First-principles data

When heavily rhenium-doped β-Ga₂O₃ (C2/m) with dopants occupying 8.33% of the gallium sites (3.2×10²¹ atoms/cm³) (periodic supercell, dopant charge state q = 0, site next to 6 O, undoped r2SCAN cell parameters, SOC not included) is calculated with r2SCAN meta-GGA (remark: not checked against measurements; dopant states pin the Fermi level, so the carrier count is an estimate), the calculated mean energy of the majority-spin Re d level in the gap relative to the VBM is 2.68 eV, the calculated bottom of the majority-spin rhenium d band inside the band gap above the valence-band edge is 2.41 eV, the calculated upper band edge of the in-gap Re d level (majority spin) above the VB edge is 3.00 eV, the occupancy of the majority-spin in-gap Re d level is 100 % and the rhenium share of the majority-spin Re d band in the band gap is 78 %.